Simulation summary

When the Pt(111)/wz-Zn₀.₆₇Mg₀.₃₃O(0001)/Pt(111) heterostructure under short-circuit conditions (thickness 8 cation layers, zigzag-chain ordering of the minority cation, fcc-Pt strained to the film's in-plane lattice, single domain, abrupt interfaces, P pointing from the first layer to the last) is calculated with r2SCAN+rVV10 (remark: not checked against measurements), the avg. cation Bader charge, cation plane no. 7 is 1.41 e and the avg. cation Bader charge, cation plane no. 8 is 1.32 e.
When the Cr(111)/wz-Al₀.₇₅Sc₀.₂₅N(0001)/Cr(111) heterostructure under short-circuit conditions (8 cation planes thick, ordered alloy with zigzag chains of the rarer cation, bcc Cr strained to fit the film, abrupt single-domain model, planes counted from the interface that the polarization points away from) is calculated with r2SCAN+rVV10 (remark: not checked against measurements; the electrode is strained by up to 7.1%; an electrode reconstructed), the avg. cation Bader charge, cation plane no. 7 is 2.26 e and the avg. cation Bader charge, cation plane no. 8 is 2.07 e.
We ran r2SCAN+rVV10 on wurtzite Al₀.₆₇Sc₀.₃₃N(0001) sandwiched between short-circuited Hf(0001) electrodes (8 cation planes thick, ordered alloy with zigzag chains of the rarer cation, hcp Hf strained to fit the film, single domain, planes counted from the interface that the polarization points away from) (remark: not checked against measurements; an interface reacted) and found that its avg. cation Bader charge, cation plane no. 7 is 2.01 e and its avg. cation Bader charge, cation plane no. 8 is 0.98 e.
When a ferroelectric Pca2_1 Hf₀.₅Zr₀.₅O₂(001) film sandwiched between Mo(110) electrodes under short-circuit conditions (8 cation planes thick, ordered alloy, bcc Mo strained to fit the film, abrupt single-domain model, polarization counted from cubic fluorite, with Nb in place of all the outermost cations and 1/2 O added for each outermost cation at its top interface, polarized toward the top interface, planes counted from the interface that the polarization points away from) is calculated with r2SCAN+rVV10 (remark: not checked against measurements), the avg. cation Bader charge, cation plane no. 7 is 2.67 e and the avg. cation Bader charge, cation plane no. 8 is 2.27 e.
We ran r2SCAN+rVV10 on a short-circuited SrRuO₃/PbTiO₃/SrRuO₃ (001) capacitor with a tetragonal P4mm film and SrO-terminated electrodes (17 cation planes thick, ending in TiO2, cubic perovskite SrRuO3 strained to fit the film, abrupt single-domain model, with Al in place of all the outermost cations at its top interface, polarized toward the top interface, planes counted from the interface that the polarization points away from) (remark: not checked against measurements) and found that its avg. cation Bader charge, cation plane no. 7 is 2.30 e, its avg. cation Bader charge, cation plane no. 8 is 1.43 e, its avg. cation Bader charge, cation plane no. 9 is 2.30 e, its avg. cation Bader charge, cation plane no. 10 is 1.43 e, its avg. cation Bader charge, cation plane no. 11 is 2.30 e and its avg. cation Bader charge, cation plane no. 12 is 1.43 e.
We ran r2SCAN+rVV10 on the Ir(111)/wz-ZnO(0001)/Ir(111) heterostructure under short-circuit conditions (8 cation monolayers numbered in the direction of the polarization, single-domain state, abrupt contacts to face-centred cubic Ir strained onto the film) (remark: not checked against measurements) and found that its avg. cation Bader charge, cation plane no. 7 is 1.26 e and its avg. cation Bader charge, cation plane no. 8 is 1.10 e.
When a (001)-oriented polar orthorhombic Hf₀.₅Zr₀.₅O₂ film (space group Pca2_1) between two short-circuited RhAl(110) electrodes (8 cation planes thick, ordered alloy, CsCl-type RhAl strained to fit the film, abrupt single-domain model, polarization counted from cubic fluorite, polarized from bottom to top, with one O vacancy in the outermost layer at the top interface, one per 79 Å², neutral cell, planes counted from the interface that the polarization points away from) is calculated with r2SCAN+rVV10 (remark: not checked against measurements), the avg. cation Bader charge, cation plane no. 7 is 2.66 e and the avg. cation Bader charge, cation plane no. 8 is 2.35 e.
We ran r2SCAN+rVV10 on a shorted capacitor of tetragonal (P4mm) KNbO3 (001) between Ni-ended NiAl(001) electrodes (17 cation planes thick, ending in KO, CsCl-type NiAl strained to fit the film, abrupt single-domain model, planes counted from the interface that the polarization points away from) (remark: not checked against measurements) and found that its avg. cation Bader charge, cation plane no. 7 is 0.83 e, its avg. cation Bader charge, cation plane no. 8 is 2.86 e, its avg. cation Bader charge, cation plane no. 9 is 0.83 e, its avg. cation Bader charge, cation plane no. 10 is 2.87 e, its avg. cation Bader charge, cation plane no. 11 is 0.83 e and its avg. cation Bader charge, cation plane no. 12 is 2.86 e.
When a ferroelectric Pca2_1 ZrO₂(001) film sandwiched between Al(111) electrodes under short-circuit conditions (8 cation planes thick, fcc Al strained to fit the film, abrupt single-domain model, polarization counted from cubic fluorite, planes counted from the interface that the polarization points away from) is calculated with r2SCAN+rVV10 (remark: not checked against measurements; the electrode is strained by up to 6.5%), the avg. cation Bader charge, cation plane no. 7 is 2.68 e and the avg. cation Bader charge, cation plane no. 8 is 2.30 e.
When a shorted parallel-plate capacitor made of (0001)-oriented WZ GaN and (111)-oriented, carbon-terminated TaC electrodes (8 cation planes thick, rock-salt TaC strained to fit the film, single domain, planes counted from the interface that the polarization points away from) is calculated with r2SCAN+rVV10 (remark: not checked against measurements; an interface reacted), the avg. cation Bader charge, cation plane no. 7 is 1.62 e and the avg. cation Bader charge, cation plane no. 8 is 1.56 e.
We ran r2SCAN+rVV10 on a shorted capacitor of wurtzite GaN (0001) between Ni(111) electrodes (8 cation planes thick, fcc Ni strained to fit the film, abrupt single-domain model, planes counted from the interface that the polarization points away from) (remark: not checked against measurements) and found that its avg. cation Bader charge, cation plane no. 7 is 1.61 e and its avg. cation Bader charge, cation plane no. 8 is 1.32 e.